Calculated properties

When Co_Al (6-fold site) in Pt2Al3 in P-3m1 (1 in every 18 substituted) is calculated with PBEsol+SOC, the density of states within about 0.4 eV of the Fermi energy is 0.322 states/eV per atom, the total spin moment per cell is 2.138 Bohr magnetons, the largest local magnetic moment (spin contribution) is 1.771 Bohr magnetons and the magnitude of the largest atomic orbital magnetic moment is 0.177 Bohr magnetons.

We ran r2SCAN on In_Zn (site 1 of 2) in Au8AgZn5 in I-4 (1 in every 10 substituted) and found that its density of states within about 0.4 eV of the Fermi energy is 0.267 states/eV per atom.

We ran PBEsol on MoP in P3m1 and found that its density of states within about 0.4 eV of the Fermi energy is 0.401 states/eV per atom.

We ran HSE06 on V_Ti⁰ (next to 9 Ti and 5 Zn) in Ti3RhZn2 in P4mm (simulation box of 24 atoms) and found that its density of states within about 0.4 eV of the Fermi energy is 0.545 states/eV per atom.

When CrPd2Au in P4/mmm is calculated with PBEsol, the density of states within about 0.4 eV of the Fermi energy is 0.910 states/eV per atom, the spin polarization near the Fermi level is 74.57 % and the largest local magnetic moment (spin contribution) is 3.164 Bohr magnetons.

We ran r2SCAN on a neutral Al vacancy (site 4 of 6) in CoAl11 in P-3m1 (48-atom cell) and found that its density of states within about 0.4 eV of the Fermi energy is 0.405 states/eV per atom, its spin polarization near the Fermi level is -12.31 % and its largest local magnetic moment (spin contribution) is 1.083 Bohr magnetons.

When Cl substituting for S in Sn3Ge2S2Se8 in P-3m1 (1 in 6) is calculated with vdW-DF-cx, the density of states within about 0.4 eV of the Fermi energy is 0.356 states/eV per atom.

We ran rMS-RPBEl on La3Sn4Bi in I4/mcm and found that its density of states within about 0.4 eV of the Fermi energy is 0.571 states/eV per atom.

When Hf_Ti (next to 2 Ge, 2 Mo, 3 Si and 4 Ti) in Ti5Mo5Ge3Si3 in Cm (1 in every 10 substituted) is calculated with HSE06, the density of states within about 0.4 eV of the Fermi energy is 0.398 states/eV per atom.

We ran r2SCAN on Sr substituting for Ta in TaSi2 in P3212 (1 in 9) and found that its density of states within about 0.4 eV of the Fermi energy is 0.265 states/eV per atom.

We ran LDA on MnFe5Ni4 in Pmmm (remark: doubtful) and found that its density of states within about 0.4 eV of the Fermi energy is 1.136 states/eV per atom, its spin polarization near the Fermi level is -10.41 % and its largest local magnetic moment (spin contribution) is 2.394 Bohr magnetons.

We ran WC on P_Ge (site 4 of 5) in SnGe9 in Cm (1 in every 27 substituted) and found that its density of states within about 0.4 eV of the Fermi energy is 0.159 states/eV per atom.

When dititanium trioxide in Immm is calculated with PBEsol, the density of states within about 0.4 eV of the Fermi energy is 0.462 states/eV per atom.

When Ag5ZnSb in P4/mmm is calculated with SG4, the density of states within about 0.4 eV of the Fermi energy is 0.348 states/eV per atom.

We ran r2SCAN on Mn_Cr in TaCrGa in C2/m (1 in every 12 substituted) and found that its density of states within about 0.4 eV of the Fermi energy is 0.691 states/eV per atom.

When CaTi2In4 in I4/mmm is calculated with PBEsol, the density of states within about 0.4 eV of the Fermi energy is 0.837 states/eV per atom, the G_VRH is 43.67 GPa, the VRH-averaged elastic modulus E is 110.1 GPa, the stiffness matrix element C11 is 118.4 GPa, the stiffness matrix element C12 is 63.86 GPa and the stiffness matrix element C13 is 51.71 GPa.